1. wurtzite aluminum nitride, Be-Ti pair (Be$_{\mathrm{Al}}$–Ti$_{\mathrm{Al}}$), charge -1, spin 1/2, about Cs symmetry, nucleus: Al with 4 N at 1.85 to 1.92 Å, 3.07 Å from the atom with the most spin, mean of 2 alike: r2SCAN on HSE06 geometries (remark: the isotropic part lacks core polarization) isotropic component of the aluminum-27 hyperfine interaction 5.63 MHz, b(²⁷Al) = (A$_{∥}$ − A$_{iso}$)/2 0.96 MHz
2. α-alumina, C-F pair (C$_{\mathrm{O}}$–F$_{\mathrm{O}}$), charge 0, spin 1/2, about C1 symmetry, nucleus: Al with 4 O at 1.79 to 1.98 Å and 1 C at 1.93 Å, 1.93 Å from the atom with the most spin: DD-PBE0 on HSE06 geometries (remark: the isotropic part lacks core polarization) isotropic component of the aluminum-27 hyperfine interaction 36.2 MHz, b(²⁷Al) = (A$_{∥}$ − A$_{iso}$)/2 4.96 MHz